DFT results

According to GGA-PBEsol, Re solute substituting for W at the screw dislocation with Burgers vector 1/2⟨111⟩ in W (space group Im-3m, #229) (1/2⟨111⟩ dislocation, line along ⟨111⟩, one defect every 8.2 Å along the dislocation) (remark: the same calculation in r2SCAN missed its lab check) has a binding energy to the dislocation (positive if they attract) of 0.24 eV.
According to HISS, Si at the C site near the interface of nitrided SiO2 over 4H-SiC(11-20) (2.1 Å into the 4H-SiC from interface 2, at a site bonded to 4 Si, Fermi level at the VBM of 4H-SiC, against Si and graphite) (remark: one site in one model; not checked against measurements) has a formation energy (charge +2) of 3.62 eV, a formation energy (charge +1) of 3.87 eV and a formation energy (charge 0) of 4.36 eV.
According to optB88-vdW//rev-vdW-DF2, HI(ads) on Ru(0001) with an initial EtCp coverage of 1.9 per nm² (1.59 nm² surface supercell) (remark: the same calculation in rev-vdW-DF2 missed its lab check on clean surfaces) has an adsorption energy (negative if bound) of -0.68 eV.
According to r²SCAN, an O atom (bonded to 1 In and 2 Ga; 3.05 Å from the defect) at an O vacancy holding one H (charge +1; as H on metal; the missing O was bonded to 3 Ga; nearest metals Ga at 1.7 Å, Ga at 2.1 Å, Ga at 2.2 Å, Ga at 3.4 Å and Ga at 3.6 Å) in amorphous In-Ga oxide (In:Ga = 1:5) (remark: such values missed their lab check; a learned potential made the glass; the structure isn't a minimum in HSE06) has a quadrupole coupling C_Q of ¹⁷O of 6.18 MHz and a field-gradient asymmetry η of 0.33.
At the rev-vdW-DF2 level, an ordered monolayer of the amine C6H7N (R-NH2 → RNH2*, R = phenyl) on bare Pt(111) (5 molecules per nm², 2 per cell) (remark: this kind of calculation missed its lab check; not every molecule is bonded to the surface) shows a monolayer thickness (from the uncoated surface's top atom to the molecules', not counting H) of 6.0 Å.
At the r2SCAN+rVV10 level, a rutile TiO2 supercell (12 formula units) with 2 Mg and 4 Sb substituting for Ti atoms (lowest arrangement found, stress-free, space group Pmmn) (remark: not checked against measurements) shows an effective coordination number of Sb of 6, a largest displacement of Sb from its ideal site of 0.04 Å, a mean bond length of Mg of 2.058 Å, a shortest bond of Mg of 2.049 Å, an effective coordination number of Mg of 6 and a largest displacement of Mg from its ideal site of 0.02 Å.
At the r2SCAN+rVV10 level, the reaction Ga(OCH3)2* + F* + Si(CH3)3(OCH3)(g) → Ga(OCH3)3* + SiF(CH3)3(g) at a top Ga atom (originally bonded to 3 N and 3 F) on GaN(0001), with three F for every four top Ga atoms (1.40 nm² cell) (remark: not checked against measurements; a state may be metastable; the polar slab has an unscreened field) shows a reaction energy of the ligand's uptake of -0.55 eV.
At the HSE level, a palladium-for-gallium substitution (Pd_Ga) in monoclinic Ga2O3 (charge 0, spin 1/2, on the Ga site with 6 O at a mean 2.00 Å, about C1 symmetry, nucleus: O with 3 Ga at 1.88 to 2.10 Å and 1 Pd at 2.06 Å, 2.06 Å from the atom with the most spin) shows a principal ¹⁷O hyperfine value (smallest in size) of -15.4 MHz, a principal ¹⁷O hyperfine value (middle in size) of -15.6 MHz, a principal ¹⁷O hyperfine value (largest in size) of -29.9 MHz and a core-polarization part of the isotropic ¹⁷O hyperfine coupling of 3.24 MHz.
According to GGA-PBEsol, the band of the antisymmetric Si-C stretch of CH3 bonded to Si (mixed with the motion of the slab's own bonds; rock of CH3 bonded to Si; 2 modes per cell) at the reacting site before the step O-SiMe3* + AlMe3 → O-AlMe2* + SiMe4 (earlier: SiMe3(NMe2) binds at O-H and loses NMe2 as HNMe2) on α-cristobalite SiO2(101) with 4.9 single silanols per nm² (1.6 nm² cell) (remark: not checked against measurements; less sure, as it couples to atoms that were held; rough, from few k-points) has an infrared intensity (per cell, summed over both in-plane directions) of 260 km/mol.
According to ωB97M-V/SMD//B3LYP-D4, the first transition state in the aqueous cleavage of the Si-H bond of Si(OH)3-H by NH2O⁻ (3 further explicit waters, etchant at 1 mol/L, associative path; at this point: Si-O forms) has a Si-H Wiberg bond order (bond to the leaving group) of 0.81, an intrinsic atomic orbital charge on the central Si of 1.65 e, an intrinsic atomic orbital charge on the leaving H of -0.25 e and a Si-O Wiberg bond order (forming bond) of 0.19.
According to rev-vdW-DF2//r2SCAN+rVV10, the reaction CH3(g) + H* → CH4(g) (abstraction by a radical) at a surface N adatom on H-covered InN(0001) surface with (2×2) periodicity and N adatoms (surface cell area 1.30 nm²) (remark: r2SCAN+rVV10 missed its lab check on barriers; a higher saddle may lie on the way; an electron probably moves on adsorption; the barrier may be largely the molecule's release from another site; the surface has already gained unpaired spins) has an activation barrier (from the adsorbed state) of 0.92 eV.
At the HSE level, niobium substituting for hafnium near the interface of amorphous HfO2 on amorphous SiO2 (d = 0.2 Å from interface 2 into a-HfO2, local coordination 7 × O) (remark: one site in one model; not converged with the cell's size; this method missed its lab check) shows an effective correlation energy U (charge 0) of 0.98 eV and an effective correlation energy U (charge -1) of 0.64 eV.
At the r2SCAN-D4/SMD//B3LYP-D4 level, the H3PO4-promoted aqueous-phase hydrolysis of the Ge-Si linkage in the GeH(OH)2-SiH3 cluster representing SiGe (1 M etchant, +3 explicit H2O, direct reaction, no adduct formed) (remark: this method missed its lab check) shows a Gibbs energy of the reactant complex relative to the separated reactants (25 °C) of 2.7 kJ/mol, a Gibbs energy of the first transition state relative to the separated reactants (Ge-O forms, Ge-Si breaks and H transfer, 25 °C) of 151.4 kJ/mol, a Gibbs energy of the intermediate relative to the separated reactants (with the bond broken and a new group on the center, 25 °C) of 134.2 kJ/mol, a Gibbs energy of the second transition state relative to the separated reactants (2 H transfers, 25 °C) of 143.5 kJ/mol and a Gibbs energy of the product complex relative to the separated reactants (25 °C) of -17.1 kJ/mol.
At the r2SCAN+rVV10 level, the reaction OH* + NH3 → NH2* + H2O (surface group's replacement) on hydroxylated rutile SnO2(110) with 4.7 terminal OH and 4.7 μ-OH per nm² (surface cell area 1.29 nm²) (remark: not checked against measurements; other bonds change too; sensitive to the slab's thickness) shows a reaction energy (from the separated reactants to the separated products) of -0.01 eV and a desorption energy of the gaseous product of 0.20 eV.
According to HSE06 on r2SCAN geometries, an In atom (bonded to 5 O; 3.94 Å from the defect) at an O vacancy holding two H (charge +2; as one H on metal and a hydroxyl; the missing O was bonded to 3 In; nearest metals In at 1.9 Å, In at 2.2 Å, In at 2.7 Å, In at 3.1 Å and In at 3.3 Å) in amorphous In-Zn-O with In:Zn = 5:1 (remark: such values missed their lab check, which had only other elements; a learned potential made the glass) has a quadrupole coupling C_Q of ¹¹⁵In of -200 MHz.
According to optB88-vdW//rev-vdW-DF2, H2O2 adsorbed on the Ir(111) surface with 1.9 preadsorbed Cp ligands per nm² (1.61 nm² surface supercell) (remark: the same calculation in rev-vdW-DF2 missed its lab check on clean surfaces; the layer has a lower arrangement that the search missed) has an adsorption energy (negative if bound) of -0.69 eV.
At the PW6B95-D3(BJ)//ωB97X-D3(BJ) level, the reactant complex of the gas-phase protolysis Rh(acac)(cod) + CH3CH(CH3)OH → Rh(CH3CH(CH3)O)(cod) + Hacac (singlet; Hacac: acetylacetone (enol), acac: acetylacetonate, cod: 1,5-cyclooctadiene) (remark: not checked against measurements) shows an enthalpy at 298 K relative to the separated reactants of -33.1 kJ/mol.
According to LAK on r2SCAN geometries, an O atom (bonded to 2 Ga and 1 Zn; 2.76 Å from the defect) at an O vacancy holding one H (charge +1; as H on metal; the missing O was bonded to 2 Ga and 1 Zn; nearest metals Ga at 1.7 Å, Zn at 2.1 Å, Ga at 2.4 Å, Zn at 3.5 Å and Zn at 3.6 Å) in amorphous mixed oxide of indium, gallium and zinc in the atomic proportions 1:1:2 (remark: such values missed their lab check; a learned potential made the glass) has a quadrupole coupling C_Q of ¹⁷O of 4.84 MHz.
According to r2SCAN on r2SCAN+rVV10 geometries, an F atom (bonded to Si of the surface; F-surface Si 1.60 Å) of reacted F2 (split into 2 × F (on Si)) on chlorine-passivated Si(111) surface with one Cl per outermost Si atom (coverage = 0.87/nm2) (remark: other products may be lower) has a Bader charge of F (ground state) of -0.84 e, a Bader charge of F (with the core hole, counting its charge) of -0.05 e and an adsorbate's gain of Bader electrons with the core hole (which overstates the charge transfer) of 0.21.
At the r²SCAN level, an Sb atom dissolved interstitially in amorphous Ta4N5 (relaxed from the largest voids, site-averaged) (remark: a learned potential made the glass) shows a Bader charge of Sb (at the easiest hop's saddle) of -0.44 e, a Bader volume of Sb (at the easiest hop's saddle) of 24.5 Å³, a magnetic moment of Sb (at the easiest hop's saddle) of 0 μB and a distance from Sb to its nearest atom (at the easiest hop's saddle) of 2.51 Å.
According to HSE, P21/c HfO2 with N and H substituting for 3.12% and 3.12% of the anions respectively (unstrained Hf32O60N2H2 supercell) (remark: not checked against measurements) has a calculated band gap (counting any defect levels) of 5.29 eV.
According to GGA-PBEsol, cubic zinc-blende AlN with 8.33% of the cations substituted by Ca and 8.33% by Sn (zero stress, one Al40Ca4Sn4N48 special quasirandom structure (SQS)) (remark: the same calculation in HSE06 missed its lab check) has a calculated band gap (counting any defect levels) of 1.79 eV.
At the GGA-PBEsol level, an anatase TiO2 supercell of 16 formula units with 2 Ti replaced by Nd and 1 O vacancy (most stable configuration found, cell and ions fully relaxed, P1 symmetry, ideal anatase axes (a ≤ b), single-domain response at fixed strain, T = 0 K) (remark: the same calculation in r2SCAN+rVV10 missed its lab check; the anatase cell is partly reconstructed; functionals give different space groups; the cell is polar, so this may be a frozen ferroelectric's response) shows a mean static permittivity of 43.4, a static permittivity along a of 62.2 and a static permittivity along b of 42.3.
According to rev-vdW-DF2, the bilayer of WSSe (Se-W-S from the bottom) over WSSe (S-W-Se from the bottom) along the sliding path from AbA BcB to AbA CaC (out-of-plane pressure of 2 GPa, stacking labeled bottom to top, anions in uppercase) (remark: the same calculation in r2SCAN+rVV10 missed its lab check; sensitive to the choice of valence shells) has a width of a shear domain wall (Frenkel-Kontorova model) of 3.22 nm.